LAK run on SrAlSn (space group P63/mmc) finished: D(E) averaged from about 0.4 eV below to about 0.4 eV above EF = 0.203 states/eV per atom